Calculated properties

Task: estimate the DFT (r2SCAN) result for germanium impurity on silicon site at an intrinsic (vacancy-type) Frank partial dislocation in cubic Si (elemental silicon) in Fd-3m, no. 227 (Burgers vector 1/3⟨111⟩, line along ⟨110⟩, fault plane (111), core structure: 5/7 ring, with every atom fourfold, one defect per 15.4 Å of line).
Answer: distance from Ge to its nearest atom (in the bulk, charge 0) 2.39 Å, Löwdin charge of Ge (in the bulk, charge 0) -0.08 e and relaxation volume (in the bulk, charge 0) 2.2 Å³